cubic PuTe (plutonium monotelluride) [Fm-3m, cubic]
functional: DFT (LDA)
computed band gap: 0.00 eV

rhombohedral IrF3 (iridium trifluoride) [R-3c, rhombohedral], (11-20) facet, slab thickness = 4.9 Å
functional: DFT-HSE06
computed band gap: 2.28 eV

Cr3CN [Cmcm]
functional: BEEF-vdW
computed band gap: 0.00 eV

MnCuSn2S6 [Pm]
functional: DFT-HSE06
computed band gap: 0.00 eV

monoclinic Bi3In3Te5Se [Cm, monoclinic]
functional: DFT (LDA)
computed band gap: 0.00 eV

rhombohedral AuRb2Cl(10-10) surface [R-3m, rhombohedral], slab thickness = 6.8 Å
functional: DFT-HSE06
computed band gap: 1.61 eV

trigonal PtMo2C [P-3m1, trigonal]
functional: DFT-PBEsol
computed band gap: 0.00 eV

PtTeS4 [P-1]
functional: r2SCAN+rVV10
computed band gap: 0.36 eV